Computed values

r²SCAN predicts that cubic Al₃Ti has a shear modulus G of 79 GPa and a tensile modulus of 194 GPa. Experimentally, Al3Ti (tI8, I4/mmm) has a shear modulus of 93 GPa (polycrystal, average of single-crystal constants). Experimentally, Al3Ti (I4/mmm) has a Young's modulus of 220 GPa (nanoindentation). r2SCAN+U gives CrSb2O6 (space group C2/c) a mass density of 6.31 g cm⁻³ and an E_hull (compound itself excluded from the hull) of 29 meV/atom. r²SCAN gives Se₆SiW₂ (space group Aem2, orthorhombic) a mass density of 5.80 g cm⁻³, an E_hull (compound itself excluded from the hull) of 15 meV/atom and an energy of cohesion of 4.54 eV atom⁻¹. r²SCAN gives a (010)-oriented surface of cobalt nickel boride CoNi₂B (space group Pnma, orthorhombic) a surface energy γ of 2.63 J/m^2. r²SCAN gives a (001)-oriented As₆BeSi₃Zn₂ surface (space group C2, monoclinic) (remark: may be polar) a surface energy γ of 1.05 J/m^2. r²SCAN gives the zinc zirconium nitride ZnZr₄N₃ (space group P6₃/mmc, hexagonal) a shear modulus G of 99 GPa and a tensile modulus of 251 GPa. r2SCAN+U ΔSCF, scaled to measurement gives CaMg7O8 (space group Fm-3m) an estimated energy of the first Ce³⁺ 4f–5d absorption band of 2.82 eV. r²SCAN predicts that B₃₀KSb₆Sc₁₈ (space group P3̄1m, trigonal) has a mass density of 4.23 g cm⁻³, an E_hull (compound itself excluded from the hull) of 68 meV/atom, an energy of cohesion of 5.80 eV atom⁻¹ and a DOS at the Fermi level of 0.35 per eV per atom.